Computed values

Task: estimate the PBEsol result for SnSi2O6 (space group C222).
Answer: density 3.073 g/cm³, mean nearest-neighbour distance 1.654 Å, cell parameter a 5.217 Å, lattice parameter b 9.554 Å, c-axis length 5.874 Å and average Sn-site bond length (4 nearest neighbors) 1.928 Å

Task: estimate the mBJ result for tetragonal strontium gallium tantalate (Sr<sub>2</sub>GaTaO<sub>6</sub>) (space group I4/m, no. 87) (under biaxial strain of +1% in the (001) plane, other dimensions fixed) (remark: doubtful).
Answer: hole effective mass m<sub>h</sub>* harmonically averaged over directions 1.703 mₑ

Task: estimate the r²SCAN result for monoclinic Al2 Ga2 N5 Sc1 (space group Cm, no. 8).
Answer: calculated band-gap energy 2.53 eV

Task: estimate the PBE0@PBE result for In2GaP3 (space group Cm) (-0.5% biaxial strain in the (001) plane).
Answer: calculated direct band gap 2.321 eV

Q: What does PET-OMat-S (machine-learned potential) give for monoclinic Hf2 Ni1 Si4 Zr1 (space group Pm, no. 6)?
A: The lowest ω<sub>opt</sub>(Γ) (< 0 if imaginary) is 87.65 cm⁻¹.

Task: estimate the rev-vdW-DF2 result for rhombohedral ordered Sn<sub>2.5</sub>Ge<sub>0.5</sub>C<sub>2</sub> (space group R3m, no. 160) (under biaxial strain of +1.5% in the (0001) plane, other dimensions fixed).
Answer: electronic DOS in a window of about ±0.2 eV centered on the Fermi energy 0.197 states/eV per atom, strain energy 3.933 meV atom⁻¹ and avg. in-plane stress (+ = tension) 2.392 GPa

Task: estimate the PET-MAD-S 1.6 (machine-learned potential) result for tetragonal tantalum dioxyfluoride (TaO<sub>2</sub>F) (space group P4/mmm, no. 123) (uniaxial strain ∥ [001]: -3.6%, transverse dimensions constant).
Answer: lowest ω<sub>opt</sub>(Γ) (< 0 if imaginary) -128.4 cm⁻¹

Task: estimate the LDA result for tetragonal Cl5 K1 Sn2 (space group I4/mcm, no. 140) (external pressure of 4 GPa).
Answer: cell volume per atom 22.0 Å^3/atom

Q: What does revPBE give for LaInSb (space group I41md)?
A: The calculated band-gap energy is 0.00 eV.

Q: What does PBEsol give for monoclinic ordered Mg<sub>0.375</sub>Zn<sub>0.625</sub>S (space group Pm, no. 6)?
A: The formation enthalpy is -1.03 eV atom⁻¹.

Q: What does LDA give for Ca2Si2S3Te3 (space group C2/m) (remark: without LO-TO splitting)?
A: The ω<sub>max</sub>(Γ) is 480 cm⁻¹.

Task: estimate the r²SCAN+D3(BJ) result for trigonal B5 Ga1 N5 P1 (space group P3m1, no. 156).
Answer: electronic DOS in a window of about ±0.4 eV centered on the Fermi energy 0.199 states/eV per atom